DFT results

We ran DFT (r2SCAN) on Al2 Ba6 O10 [I4/m] and found that its shear elastic modulus is 16 GPa and its Young's modulus E is 44 GPa.

When As_S in Cd4 S5 Zn1 [R3m] is calculated with the study of a defect (r2SCAN, against HSE06's band edges, with one trapped carrier's self-interaction removed), the ΔEf of the defect at midgap under optimal growth conditions for its formation is 0.89 eV.

We ran r2SCAN+rVV10 on the (10-10) surface of Sr3Pt2 [R-3] and found that its workfunction is 2.81 eV.

When the (110) surface of Fe2CoGa [F-43m] is calculated with DFT (r2SCAN), the energy of oxygen adsorption with the regularized-restored SCAN (r²SCAN) functional is -0.76 eV, the energy of carbon adsorption with the regularized-restored SCAN (r²SCAN) functional is 1.62 eV and the r2SCAN-calculated ΔΔE_ads(C − O) is 2.38 eV.

We ran DFT (r2SCAN) on Er6Ni12Al18N [Cmmm] (no spin) and found that its V/N is 15.1 A^3/atom.

When strontium gallate [P2₁] is calculated with DFT (r2SCAN), the net spin moment is 0.00 Bohr magnetons per atom.

We ran DFT (r2SCAN) on Au2 B1 Ga1 S4 [I4̄] (remark: no self-trapped carrier was found) and found that its hole self-trapping energy is 0.00 eV.

We ran hybrid DFT (HSE06) on Gd3VO6 [Cmc21] and found that its computed energy band gap is 3.04 eV.